Calculated properties

HSE06 run on In4CrMgSe8 (R3m, #160) (remark: doubtful: it includes the strain energy of another functional's geometry) finished: enthalpy of formation = -0.74 eV/atom
BEEF-vdW run on Ag2Ca3AsP3 (Cm, #8) finished: V/N = 22.4 A^3/atom
rVV10 run on ZrHfS2Se2 (Cm, #8) finished: compression modulus = 37 GPa
PBEsol run on Ti4NbW3Cu4 (Amm2) finished: DOS near EF (about ±0.4 eV) = 0.667 states/eV per atom, energy per atom referenced to the I4mm atomic arrangement = 2.109 meV per atom
HLE17 run on C2H6Hg (P2_1/c, #14), at a pressure of 1.5 GPa finished: average electron effective mass = 0.87 m_e
GW (G0W0@r2SCAN) run on PbHfSr2O6 (R3, #146) finished: calculated bandgap = 3.97 eV
PET-OMat-S (machine-learned potential) run on CuMn2Cr (Fm-3m, #225) (remark: doubtful: the cell is unstable against strain in DFT) finished: compression modulus = 79 GPa
DD-r2SCANH run on ordered Ga0.5Al0.5Se (P-6m2, #187), (0001) biaxial strain, ε∥ = -3%, ε⊥ = 0 finished: calculated lowest direct bandgap = 3.446 eV, median photon energy of the optical transitions = 6.470 eV